Simulation summary

Y2Ag4Zn3 (Fmmm) by r2SCAN meta-GGA → volume-specific absorption cross-section σ$_{abs}$/V of a small sphere in H₂O (400–700 nm) 23 μm²/μm³, volume-specific absorption cross-section σ$_{abs}$/V of a small sphere in H₂O (700–1350 nm) 5.0 μm²/μm³
Ta$_{2}$NiB$_{2}$ (tantalum nickel boride) (P4/mbm, #127) by r2SCAN meta-GGA → volume-specific absorption cross-section σ$_{abs}$/V of a small sphere in H₂O (400–700 nm) 11 μm²/μm³, volume-specific absorption cross-section σ$_{abs}$/V of a small sphere in H₂O (700–1350 nm) 5.9 μm²/μm³
SrAu4Sb (F-43m) by r2SCAN meta-GGA → volume-specific absorption cross-section σ$_{abs}$/V of a small sphere in H₂O (400–700 nm) 13 μm²/μm³, volume-specific absorption cross-section σ$_{abs}$/V of a small sphere in H₂O (700–1350 nm) 3.6 μm²/μm³
PuIn$_{3}$ intermetallic (Pm-3m, #221) by r2SCAN meta-GGA → volume-specific absorption cross-section σ$_{abs}$/V of a small sphere in H₂O (400–700 nm) 14 μm²/μm³, volume-specific absorption cross-section σ$_{abs}$/V of a small sphere in H₂O (700–1350 nm) 3.1 μm²/μm³
Sc$_{2}$IrPt intermetallic (Fm-3m, #225) by r2SCAN meta-GGA → volume-specific absorption cross-section σ$_{abs}$/V of a small sphere in H₂O (400–700 nm) 27 μm²/μm³, volume-specific absorption cross-section σ$_{abs}$/V of a small sphere in H₂O (700–1350 nm) 4.7 μm²/μm³
MnPdAu2 (P4/mmm) by r2SCAN meta-GGA → volume-specific absorption cross-section σ$_{abs}$/V of a small sphere in H₂O (400–700 nm) 18 μm²/μm³, volume-specific absorption cross-section σ$_{abs}$/V of a small sphere in H₂O (700–1350 nm) 6.3 μm²/μm³
LaYCo intermetallic (P2$_{1}$/m, #11) by r2SCAN meta-GGA → volume-specific absorption cross-section σ$_{abs}$/V of a small sphere in H₂O (400–700 nm) 15 μm²/μm³, volume-specific absorption cross-section σ$_{abs}$/V of a small sphere in H₂O (700–1350 nm) 5.2 μm²/μm³
Zr$_{4}$In$_{3}$ intermetallic (P6/mmm, #191) by r2SCAN meta-GGA → volume-specific absorption cross-section σ$_{abs}$/V of a small sphere in H₂O (400–700 nm) 16 μm²/μm³, volume-specific absorption cross-section σ$_{abs}$/V of a small sphere in H₂O (700–1350 nm) 5.4 μm²/μm³
Ti$_{3}$CAs (Cmcm, #63) by r2SCAN meta-GGA → volume-specific absorption cross-section σ$_{abs}$/V of a small sphere in H₂O (400–700 nm) 15 μm²/μm³, volume-specific absorption cross-section σ$_{abs}$/V of a small sphere in H₂O (700–1350 nm) 5.0 μm²/μm³
Ca$_{2}$Cu$_{2}$Zn$_{15}$ intermetallic (R-3m, #166) by r2SCAN meta-GGA → volume-specific absorption cross-section σ$_{abs}$/V of a small sphere in H₂O (400–700 nm) 13 μm²/μm³, volume-specific absorption cross-section σ$_{abs}$/V of a small sphere in H₂O (700–1350 nm) 3.1 μm²/μm³
Sr3La3YTe8 (R-3m) by r2SCAN+rVV10 → volume-specific absorption cross-section σ$_{abs}$/V of a small sphere in H₂O (400–700 nm) 3.6 μm²/μm³, volume-specific absorption cross-section σ$_{abs}$/V of a small sphere in H₂O (700–1350 nm) 7.2 μm²/μm³
MgZn$_{2}$Ga$_{2}$ intermetallic (I4/mmm, #139) by r2SCAN meta-GGA → volume-specific absorption cross-section σ$_{abs}$/V of a small sphere in H₂O (400–700 nm) 9.4 μm²/μm³, volume-specific absorption cross-section σ$_{abs}$/V of a small sphere in H₂O (700–1350 nm) 4.4 μm²/μm³
CaMg$_{2}$AgIn$_{4}$ intermetallic (R-3m, #166) by r2SCAN meta-GGA → volume-specific absorption cross-section σ$_{abs}$/V of a small sphere in H₂O (400–700 nm) 12 μm²/μm³, volume-specific absorption cross-section σ$_{abs}$/V of a small sphere in H₂O (700–1350 nm) 2.1 μm²/μm³
VRh6Ir (P4/mmm) by r2SCAN meta-GGA → volume-specific absorption cross-section σ$_{abs}$/V of a small sphere in H₂O (400–700 nm) 6.0 μm²/μm³, volume-specific absorption cross-section σ$_{abs}$/V of a small sphere in H₂O (700–1350 nm) 2.0 μm²/μm³
Ca$_{2}$Au$_{2}$Bi intermetallic (Cmmm, #65) by r2SCAN+rVV10 → volume-specific absorption cross-section σ$_{abs}$/V of a small sphere in H₂O (400–700 nm) 19 μm²/μm³, volume-specific absorption cross-section σ$_{abs}$/V of a small sphere in H₂O (700–1350 nm) 6.3 μm²/μm³
Sr$_{2}$CuAu$_{2}$ intermetallic (Immm, #71) by r2SCAN meta-GGA → volume-specific absorption cross-section σ$_{abs}$/V of a small sphere in H₂O (400–700 nm) 32 μm²/μm³, volume-specific absorption cross-section σ$_{abs}$/V of a small sphere in H₂O (700–1350 nm) 7.7 μm²/μm³